r2SCAN shifted to the HSE06 gap predicts that CaTi(PO4)2 in C2/c has a refractive index at 589 nm for light polarized at 53° to a of 1.82, a refractive index along the b axis at 589 nm of 1.82 and a n(589 nm) at 25° from c of 1.90.
DFT (r2SCAN) gives CsSO3F in P21/c a hole eff. mass (5° from c) of 23 mₑ.
r2SCAN+rVV10 gives Ba6Bi2SbAs in P21/c a ΔE_hull of 56 meV/atom, a cohesive energy Ec of 3.63 eV atom⁻¹, a ρ_calc of 5.12 g/cm3 and a formation energy per atom including spin-orbit coupling of -1.196 eV atom⁻¹.
r2SCAN+rVV10 gives La6PtP2S3 in C2/m (remark: metallic, and in good metals electrons carry most of the heat) a Pugh's ratio B/G of 2.11, a longitudinal wave velocity of 4.57 km/s, a transverse elastic wave velocity vt of 2.46 km/s, a mean sound speed of 2.75 km/s, a Debye temperature θD of 275 K and a minimum lattice thermal conductivity of 0.59 W/(m·K).
r2SCAN+rVV10 gives Cs2SeI in I4/mmm a ΔE_hull of 54 meV/atom, a cohesive energy Ec of 2.86 eV atom⁻¹, a ρ_calc of 4.51 g/cm3 and a formation energy per atom including spin-orbit coupling of -1.430 eV atom⁻¹.
DFT (r2SCAN) gives FrH2PO2 in Pnma a H 1s PDOS per atom integrated over occupied states of 1.1, an occupied H 1s band centre relative to the VBM of -3.68 eV, a P 3p PDOS per atom integrated over occupied states of 1.9, an occupied P 3p band centre relative to the VBM of -4.64 eV, an O 2p PDOS per atom integrated over occupied states of 5.1 and an occupied O 2p band centre relative to the VBM of -1.62 eV.
DFT (r2SCAN) gives MnFe2CoP2 in Pmc21 a P 3p PDOS per atom integrated over occupied states of 3.8 and a mean energy of the filled phosphorus 3p states measured from the Fermi level of -5.68 eV.
DFT (r2SCAN) gives chalcopyrite CuInSe2 in I-42d a reflectivity for light of wavelength 450 nm of 25 %, a reflectivity for light of wavelength 550 nm of 28 %, a reflectivity for light of wavelength 633 nm of 33 % and a reflectivity for light of wavelength 650 nm of 34 %.
DFT (r2SCAN) predicts that V2MoAl in P42/mmc has a net spin moment of 0.2 μB per atom.
r2SCAN+U gives Sr3CoTaO7 in Aea2 a DOS effective mass md* of the conduction band of 1.3 mₑ, an effective conduction band density of states (300 K) of 3.8e+19 per cm³, a splitting between the lowest CB and the next like-spin CB of 0.10 eV, a mh* of 0.94 mₑ, a hole DOS mass mdh of 2.7 mₑ and an effective valence band density of states (300 K) of 1.1e+20 per cm³.
DFT (r2SCAN) predicts that Ba2Au4Ga3Ge in P-4m2 has a Ga 4p PDOS per atom integrated over occupied states of 2.4, a mean energy of the filled gallium 4p states measured from the Fermi level of -2.95 eV, a Ge 4s PDOS per atom integrated over occupied states of 1.7, a mean energy of the filled germanium 4s states measured from the Fermi level of -8.24 eV, a Ge 4p PDOS per atom integrated over occupied states of 3.1 and a mean energy of the filled germanium 4p states measured from the Fermi level of -2.86 eV.
r2SCAN+rVV10 gives Ba2Au3InBi4 in P-4m2 an ε′(633 nm) of 0.67 and an imaginary dielectric function ε2(633 nm) of 18.